Computed values

HSE06-D3(BJ)//r²SCAN+rVV10 predicts that the reaction O-[C6H15Si]* + HfCl4 → O-HfCl3* + [C6H15Si]Cl at a full inhibitor layer of butyl(dimethylamino)dimethylsilane (bound by SiMe2(nBu)(NMe2) + H* → SiC6H15* + C2H7N; 2.5 per nm²) on amorphous HfO2 film surface with an areal OH density of 6.7/nm² (1.19 nm² cell) (remark: not checked against measurements; one patch of a glass that a learned potential made) has a transition-state energy (relative to the separated reactants) of 1.40 eV, an activation barrier (from the adsorbed state) of 2.04 eV, a reaction energy (from the separated reactants to the adsorbed products) of -0.65 eV and a reaction energy (from the separated reactants to the separated products) of -0.28 eV.
transition-state theory on rev-vdW-DF2//r²SCAN+rVV10 predicts that the reaction RuCpEt(CO)2 → Ru(C5H5)Et(CO)* + CO* (RuCpEt(CO)2 = dicarbonyl(cyclopentadienyl)(ethyl)ruthenium) at a full inhibitor layer of acetic acid (bound by AcOH → C2H3O2* + ½ H2; 5.6 per nm²) on TiN(100) (clean surface) (1.78 nm² cell, gas at 10 Pa) (remark: not checked against measurements; an unconfirmed saddle; with estimated vibrations) has a log10 of the rate constant of the reaction from the adsorbed state in s⁻¹ (250 °C) of -10.0.